DFT results

[CCSD(T)//ωB97X-D3(BJ)] gas-phase ion-pair formation e⁻ + Re(NMe2) → Re⁺ + NMe2⁻ + e⁻ (remark: not checked against measurements): 0 K thermochemical limit for the reaction = 9.32 eV
[RPBE//rev-vdW-DF2] reaction CH2CHCHCCH2(a) → CH2CCHCCH2(a) + H(a) on PtSi(011), Si termination, b < a < c axis convention (remark: not checked against measurements): reaction energy relative to isolated adsorbed species, without coadsorbate interactions = 0.74 eV
[DFT-r2SCAN] amorphous InGaZnO4, In atom (bonded to 6 O; 3.20 Å from the defect) at interstitial H (charge -1; as H on metal; nearest metals Ga at 1.6 Å, In at 2.5 Å, In at 2.8 Å, In at 3.1 Å and Ga at 3.2 Å) (remark: such values missed their lab check, which had only other elements; a learned potential made the glass; usually not the lowest form at this charge): ¹¹⁵In C_Q = -137 MHz, quadrupolar asymmetry = 0.36
[r2SCAN+rVV10//rev-vdW-DF2] surface reaction RhF2* + H* ⟶ RhF* + HF* on the Rh(111) slab (remark: the same calculation in rev-vdW-DF2 missed its lab check; the saddle is only one stage's, and another may be higher; DFT didn't follow the whole path; the slab's lower magnetic state isn't used): transition-state energy relative to the separately adsorbed reactants = 1.09 eV
[HSE06 on r2SCAN geometries] amorphous In-Ga-Zn oxide (In:Ga:Zn = 3:1:2), O atom (of those within 4 Å) whose 1s level changes most at an O vacancy holding one H (charge +1) (remark: such values missed their lab check; a learned potential made the glass; some sites aren't minima in HSE06; some sites include a lasting rearrangement of the glass): mean magnitude of the ¹⁷O quadrupolar coupling constant C_Q over 19 sites = 4.12 MHz, lowest absolute value of C_Q(¹⁷O) across 19 sites = 1.24 MHz, upper end of the range of ¹⁷O C_Q magnitudes across 19 sites = 5.86 MHz, 1σ width of the distribution of oxygen-17 quadrupolar coupling (C_Q) magnitudes over 19 sites = 1.24 MHz
[ωB97M-V without VV10//ωB97X-D3(BJ)] gaseous BCpCl2, name: dichloro(cyclopentadienyl)borane: net dipole moment = 1.32 D
[PBE0-D3(BJ)//ωB97X-D3(BJ)] gaseous Al2Cl6, name: aluminium trichloride dimer (remark: not checked against measurements): adiabatic electron affinity (anion optimises to a rearranged structure) = 1.77 eV, vertical detachment energy of the rearranged anion = 4.89 eV
[PBE0-D3(BJ)//ωB97X-D3(BJ)] gaseous W(CO)2(NO), name: dicarbonyl(nitrosyl)tungsten (remark: not checked against measurements): IP_vert = 7.37 eV, AIE = 6.98 eV, vertical electron affinity (VEA) = 1.79 eV
[DFT-r2SCAN] interstitial N at the coincidence interface of Si-terminated CoSi2(111) with β-Si3N4(0001), most stable interstitial site, one solute atom per 0.49 nm², matched at 4:1 surface cells, rotated by 0°, Si3N4 strained by -1.2% and -1.2% (remark: not checked against measurements; an idealized interface, with no sites tried inside the Si3N4): segregation energy referenced to an interstitial site in bulk CoSi2 (negative values favor segregation) = -1.90 eV
[optB88-vdW//rev-vdW-DF2] adsorbed CH3O on Si-terminated IrSi(011), with lattice axes ordered b < a < c, 1.57 nm² cell (remark: not checked against measurements; the surface itself rearranges): mean formation energy per adsorbate at 6.4 per nm², referenced to CH4(g), H2O(g) and H2(g) = -0.10 eV, mean formation energy per adsorbate at 7.6 per nm², referenced to CH4(g), H2O(g) and H2(g) = 0.09 eV, mean formation energy per adsorbate at 8.9 per nm², referenced to CH4(g), H2O(g) and H2(g) = 0.23 eV, mean formation energy per adsorbate at 10.2 per nm², referenced to CH4(g), H2O(g) and H2(g) = 0.38 eV
[DFT-PBEsol] diffusion of the Al vacancy in bulk Al3Sc (remark: the same calculation in r2SCAN missed its lab check): migration barrier Em = 0.99 eV
[scalar-relativistic ωB97M-V] pair of neutral Co and W atoms in vacuum, lowest electronic state found, relative to the separate atoms (remark: not checked against measurements; lacks spin-orbit coupling, which matters here): E_int at R = 1 Å = 129.5 eV, E_int at R = 1.1 Å = 75.74 eV, E_int at R = 1.2 Å = 43.72 eV, E_int at R = 1.3 Å = 24.69 eV, E_int at R = 1.4 Å = 13.57 eV, E_int at R = 1.5 Å = 7.193 eV
[RPBE ΔSCF on r2SCAN+rVV10 geometries] pristine RuAl(110), surface Al atom (bonded to 6 Ru and 4 Al, and to Al of the adsorbate; 0.1 Å below the adsorbate-free surface's top heavy atom) beside intact adsorbed AlMe3, coverage 1.00 per nm² (remark: its lab check passed, but had no case like this; its calibration, in a metal, may not carry over): Al 2p3/2 binding energy (referenced to the Fermi level, calibrated to one measured line) = 71.83 eV
[B3LYP-D4/C-PCM] second intermediate in the aqueous cleavage of the Al-O bond of Al(OH)2(H2O)-OSi(OH)3 (a cluster model of a silicate of Al) by H2PO4⁻, 3 further explicit waters, etchant at 1 mol/L, a path on which the metal first binds the new group; at this point: with the bond whole and a new group other than water on the metal: Al(central)–O(leaving) bond length = 1.956 Å
[optB88-vdW//rev-vdW-DF2] nickel monosilicide (No. 62), (010) surface plane, axes: 5.2 × 3.4 × 5.6 Å (remark: not checked against measurements): surface formation energy = 1.9 J/m²
[transition-state theory on ωB97M-V//PBE0-D3(BJ)] gas-phase reaction Ge(nPr)4 → GeH(nPr)3 + propene (remark: not checked against measurements): lg(k∞/s⁻¹) at T = 200 °C = -26.2, lg(k∞/s⁻¹) at T = 300 °C = -19.1, lg(k∞/s⁻¹) at T = 400 °C = -14.2
[LAK on r2SCAN geometries] amorphous In-Ga-Zn-O (In:Ga:Zn = 3:1:1), O atom (bonded to 2 In and 1 Ga at 1.86 to 2.20 Å), defect-free, quenched sample 2 (remark: such values missed their lab check; a learned potential made the glass): nuclear quadrupole coupling constant C_Q of ¹⁷O = 4.59 MHz
[harmonic transition-state theory on RPBE//rev-vdW-DF2] the reaction MoF6* → MoF5* + F* on Mo(111) (remark: the saddle is mainly another motion than the bond's breaking): log10 of the forward rate constant in s⁻¹ at 200 °C = 7.5, log10 of the forward rate constant in s⁻¹ at 300 °C = 8.2, log10 of the forward rate constant in s⁻¹ at 400 °C = 8.6, log10 of the reverse rate coefficient in s⁻¹ per surface site at 300 °C, for unit coverages of the reacting species = -4.9, reactive sticking coefficient at 300 °C (log10) = 0.0
[RPBE] rock-salt titanium nitride, Cu_Ti defect (remark: not checked against measurements): one third of the trace of the isotropic elastic dipole tensor, Tr(P)/3 (positive if the defect expands the lattice) = 1.3 eV
[r2SCAN + SOC + a Boltzmann size-effect model] AuCu3-type YSn3 (No. 221), averaged over orientations, single crystal with fully diffuse surfaces (remark: not checked against measurements; its bulk resistivity comes from a calculation that missed its lab check; the phonons aren't converged): film resistivity ρ at t = 5 nm, T = 295 K = 43.0 μΩ cm, film resistivity ρ at t = 10 nm, T = 295 K = 38.1 μΩ cm, film resistivity ρ at t = 20 nm, T = 295 K = 35.8 μΩ cm, film resistivity ρ at t = 50 nm, T = 295 K = 34.5 μΩ cm
[DFT-r2SCAN] H_i defect in amorphous In-Zn oxide, cation ratio In:Zn = 1:1, charge -1, with H bonded to In at 1.82 Å, In at 2.04 Å, and 2.37 Å from the nearest O (remark: a learned potential made the glass; this method's wavenumbers just missed their lab check): highest hydrogen mode frequency, harmonic = 1528 1/cm, net atomic charge of H from Bader analysis = -0.44 e
[r2SCAN-D4//ωB97X-D3(BJ)] gas-phase dissociative electron attachment e⁻ + ZnH(OiPr) → ZnH + OiPr⁻ (remark: not checked against measurements): 0 K thermochemical limit for the reaction = 1.95 eV
[DFT-HSE06] scandium digermanide (No. 63) (remark: not checked against measurements): product of bulk resistivity and electron mean free path for current along a, with constant mean free path = 12.9 ×10⁻¹⁶ Ω m², product of bulk resistivity and electron mean free path for current along b, with constant mean free path = 19.4 ×10⁻¹⁶ Ω m², ρλ along the c axis at constant λ = 9.54 ×10⁻¹⁶ Ω m², ρλ averaged over directions at constant λ = 12.8 ×10⁻¹⁶ Ω m²
[PW6B95-D3(BJ)//ωB97X-D3(BJ)] an intermediate of the gas-phase silylation Ir(acac)(CO)2 + SiHCl3 → Ir(SiCl3)(CO)2 + Hacac, singlet, whose only reacting bonds are the old Ir-O and the new Ir-Si; Hacac: acetylacetone (enol), acac: acetylacetonate (remark: not checked against measurements): 298 K enthalpy referenced to the isolated reactants = -43.4 kJ/mol